First-principles data

Crystal & Space group & System & Method & Remark & Valence band maximum below the vacuum level [eV] \\
\hline
InGa2P3 & C2 & (100) surface, 17.7 Å film & DFT-PBEsol & - & 5.19 \\
monoclinic ordered InSe$_{0.75}$S$_{0.25}$ & Pm, monoclinic & sheet, 2 layers thick & HISS & doubtful & 6.60 \\
(11$\bar{2}$0)-oriented rhombohedral InAsF$_6$ surface & R$\bar{3}$, rhombohedral & 7.6 Å thick & DFT-HSE06 & - & 8.75 \\
(100)-oriented tetragonal RbMgAgTe$_2$ surface & I$\bar{4}$m2, tetragonal & 6.7 Å thick & DFT-r2SCAN & - & 3.74 \\
(110)-oriented orthorhombic Ag$_2$SnTe$_3$ surface & Cmc2$_1$, orthorhombic & 13.5 Å thick & DFT-PBEsol & - & 4.89 \\
Sr3Cu2O5 & Immm & (010) surface, 5.9 Å film & DFT-r2SCAN & - & 3.54 \\
(001)-oriented orthorhombic perovskite YInO$_3$ surface & - & 5.5 Å thick & SG4 & - & 5.79 \\
tetragonal CaHI & P4/nmm, tetragonal & sheet, layer count 1 & PBEsol+D3(BJ) & - & 6.59 \\
InAsS$_3$ & - & P incorporated on the As sublattice in a sheet, 1-in-4 replacement & DFT-PBEsol & - & 5.67 \\
(11$\bar{2}$0)-oriented trigonal CdHgSSe surface & P3m1, trigonal & 8.5 Å thick & DFT (LDA) & - & 5.82 \\
(10$\bar{1}$0)-oriented trigonal Ga$_3$Al$_2$SbN$_3$As$_3$ surface & P31m, trigonal & 10.3 Å thick & DFT-r2SCAN & - & 4.78 \\
(100)-oriented tetragonal MgTl$_2$SiSe$_4$ surface & I$\bar{4}$2m, tetragonal & 4.0 Å thick & DFT-r2SCAN & - & 5.88 \\
(110)-oriented cubic CsKSiH$_6$ surface & F$\bar{4}$3m, cubic & 8.6 Å thick & MS-B86bl & - & 4.35 \\
(001)-oriented scheelite-type RbO$_4$I surface & - & 6.5 Å thick & DFT-r2SCAN & - & 7.95 \\
CoO$_8$Cl$_2$ & - & sheet & DFT-PBEsol & - & 6.91 \\
CsLiSeO4 & F-43m & (110) surface, 8.6 Å film & r²SCAN+rVV10 & - & 6.95 \\
Rb$_2$PBr$_5$ & - & (100) film, ~12 Å thick, indexed on the ordered crystal's axes, outermost Br replaced by I & DFT (LDA) & - & 5.63 \\
(11$\bar{2}$0)-oriented trigonal MgZn$_3$Se$_3$Te surface & P3m1, trigonal & 8.2 Å thick & DFT-HSE06 & - & 6.12 \\
monoclinic CoTeBr & C2/m, monoclinic & sheet, 5 layers thick & N12-SX & - & 5.32 \\
Li2S & Pnma & (010) surface, 3.8 Å film & rSCAN & - & 4.57 \\
(001)-oriented orthorhombic BaMgS$_2$ surface & Pnma, orthorhombic & 13.8 Å thick & r²SCAN+rVV10 & doubtful: the cell's symmetry or starting geometry may have kept it from a lower structure & 5.83 \\
orthorhombic MoSSe & Pnnm, orthorhombic & sheet, 3 layers thick & rVV10 & - & 5.28 \\
PbClI & P4/nmm & (100) surface, 9.5 Å film & mBEEF & - & 7.03 \\
(100)-oriented monoclinic MgBiS$_2$Br surface & C2/m, monoclinic & 6.3 Å thick & DFT-PBEsol & - & 5.24 \\